[PBEsol] Cu2GaAl2 [P-3m1]: formation energy = -0.13 eV/atom
[HISS] Nb10CoRh [C2/m]: density of states within about 0.4 eV of the Fermi level = 0.654 states/eV per atom
[WC] AlNbO4 (aluminum niobate) [I41md]: mean electron effective mass = 1.60 m_e
[r²SCAN] ordered InAs0.4Sb0.6 [Imm2]: density = 5.581 g/cm³, mean distance to the nearest neighbour = 2.719 Å, lattice constant a = 4.514 Å, lattice constant b = 22.59 Å, lattice constant c = 6.357 Å, mean distance from the In site to its 4 nearest neighbours = 2.764 Å
[LDA] TaSi5C6 [P3m1]: density of states within about 0.4 eV of the Fermi level = 0.214 states/eV per atom
[r²SCAN] MgZn2Sb2 [P-3m1]: formation energy = -0.19 eV/atom
[PBEsol] Ba2Mg3Ga [R-3m]: resistivity times mean free path, ρλ (along c) = 16.12 10⁻¹⁶ Ω m²
[PET-OMat-S (machine-learned potential)] LaNbGe [P4/nmm]: volume = 24.0 Å³/atom
[HSE06] CdY2Ag [P4/mmm]: volume = 25.3 Å³/atom
[r2SCAN+rVV10] Lu2BiSbO6 [R3]: formation energy = -2.59 eV/atom
[GFN1-xTB (tight binding)] wurtzite GaP [P63mc], -0.8% uniaxial strain along [11-20]: energy relative to the unstrained cell = 0.484 meV/atom, uniaxial stress, positive in tension = -0.867 GPa
[PBEsol] Ba2CuAgC [P4/mmm]: volume = 24.8 Å³/atom
[HSE06] Cs2CoS2F [P-3m1], [0001] axis strained uniaxially by +1.5%: calculated band gap = 2.25 eV
[vdW-DF-C09] MgZnTe2 [Pmc21], +2.4% biaxial strain in the (100) plane, other dimensions held: calculated smallest direct gap = 1.468 eV
[PET-OMat-S (machine-learned potential)] NbVSe5 [C2] (remark: doubtful: the cell and its end members may not have kept one structure): energy of mixing from Nb2Se5 and V2Se5 in the C2/c structure = 19.85 meV/atom
[r²SCAN] Sn5C [P3m1] (remark: doubtful): resistivity from phonons at 300 K (in the basal plane) = 85.77 μΩ cm, resistivity from phonons at 300 K (along c) = 348.6 μΩ cm, electron-phonon coupling constant λ = 0.667, electrons' mean free path at 300 K = 6.952 nm
[PBEsol] Ga2O3 [R3m] (remark: without LO-TO splitting): highest zone-center phonon frequency = 700 cm-1; vs experimental value: Ga2O3 (β, C2/m): highest zone-centre phonon 763 cm⁻¹ (298 K, Ag(10), highest Raman-active mode)
[PBEsol] ScNbO4 (scandium niobate) [C2/m], +2.4% biaxial strain parallel to (001): lowest optical phonon at the zone centre (negative if imaginary) = -52.95 cm⁻¹
[PBEsol] RuGaGe [F-43m]: elastic Debye temperature = 216.4 K
[MGGAC] Na2TiCl6 [P-3m1] (remark: doubtful): mean electron effective mass = 2.57 m_e
[HSE06] CuAgSn2N2O2 [Pm], on the lattice of CuAgGe2N2O2 (remark: doubtful): calculated band gap = 0.81 eV
[PBEsol] InCuSb [F-43m], in the unit cell of AgCuSb (remark: doubtful): density of states within about 0.2 eV of the Fermi level = 0.386 states/eV per atom, mean Fermi velocity = 10.23 10⁵ m/s
[rVV10] RePtMo2S8 [P-6m2]: elastic constant C13 = 16.31 GPa, elastic constant C33 = 55.70 GPa, elastic constant C44 = 11.94 GPa, largest spin moment on one atom = 0.397 μB, Poisson's ratio (Hill average) = 0.307
[r²SCAN] Mo3Ni [Pm-3n], in the unit cell of Ta3Ni: net magnetic moment = 0.00 μB/atom